First-principles data

Calculations on a near-interface V_Ga for SiO₂ on polar-face GaN (6.0 Å inside GaN from its Ga-polar (0001) interface with SiO₂ (interface 1), bonded to 4 N) with r2SCAN (remark: one site in one model; a metastable level in HSE06; the defect moves or rebonds away from this site; the same calculation in HSE06 missed its lab check) yield an energy of the +2/+1 transition level relative to the valence-band edge of GaN of 0.30 eV and an energy of the +1/0 transition level relative to the valence-band edge of GaN of 0.11 eV.
Calculations on the recoil ejection of H from the surface of bare p(2×2) buckled-dimer (100) surface of germanium modified by adding 0.8 HF per square nanometer (single recoil event of 3.259 eV, H knocked outward at 0° to the surface normal, starting 0.14 Å below the highest atom, 1 H-Ge bond to the substrate, 1.28 nm² supercell at 0 K) with r2SCAN molecular dynamics yield an elevation of H relative to its starting height at an elapsed time of 2.29 fs of 0.53 angstrom, an elevation of H relative to its starting height at an elapsed time of 5.35 fs of 1.05 angstrom, an elevation of H relative to its starting height at an elapsed time of 9.99 fs of 1.56 angstrom and an elevation of H relative to its starting height at an elapsed time of 16.61 fs of 2.07 angstrom.
With one-shot HSE06 on r2SCAN+rVV10 orbitals and geometries, we obtain for an isolated ZnO(110) slab of 10 cation planes built from the B1 (Fm-3m) phase (2 by 2 cell, each surface having taken up 5 H₂O for every 51 Å²) (remark: not checked against measurements; some molecules are loosely bound and turn easily; sensitive to the arrangement of H; the k-mesh can miss a band edge) an electron affinity (EA) based on the bulk conduction band edge, averaged over the top and bottom surfaces of 3.53 eV.
Calculations on gold substituting for silicon in zinc blende Si₀.₅Ge₀.₅ (ordered-alloy cell, N↑ − N↓ equivalent to 2 μB with defect charge +1 and 1 μB with defect charge 0) with HSE06 (remark: the spin is unsure; a lower electronic state was found; such energies were too low in their lab check) yield a vertical photoluminescence energy for electron capture at charge +1 of 0.80 eV, a vertical photoionisation energy for electron release from charge state 0 of 1.03 eV, a vertical transition energy for radiative hole capture, initial charge state 0 of 0.06 eV and an E_abs for hole photoemission to the valence band from q = +1 (vertical) of 0.29 eV.
With r2SCAN+rVV10, we obtain for hafnium substituting for aluminum in ordered AlSb₀.₅As₀.₅ (space group P4̄m2, #115) (ordered alloy) a number of unpaired electrons in the +1 charge state of 0.0 and a number of unpaired electrons in the 0 charge state of 1.
Calculations on Ga replacing Hf near the interface of an amorphous HfO₂ layer on amorphous InGaZnO₄ (z = 1.7 Å into a-HfO₂ (z = 0 at interface 2), bonding neighbors: 6 O) with r2SCAN (remark: one site in one model; shallow levels aren't counted) yield a q(EF = E_VBM), a-InGaZnO₄ of 1 e and a q(EF = E_CBM), a-InGaZnO₄ of -1 e.
Calculations on an O vacancy near the interface of orthorhombic HfO₂(100) on amorphous SiO₂ (0.3 Å into orthorhombic HfO₂ from interface 2, site bonded to 2 Hf + 1 Si) with HSE06 (remark: one site in one model; a nearby site is lower; a lower state of another sort isn't counted; this method missed its lab check) yield an effective U for charge state 0 of 2.70 eV.
Calculations on an Pt atom inserted into amorphous Ta₄₀W₃₅Si₂₅ (inserted into the largest voids, then relaxed, average over sites) with RPBE on r2SCAN geometries (remark: the same calculation in r2SCAN missed its lab check; a learned potential made the glass; the glass settled further at some sites; single hops understate the barrier to diffusion) yield a smallest single-jump activation barrier of 1.27 eV and a saddle-point energy of the lowest-barrier hop relative to bulk Pt of 0.97 eV.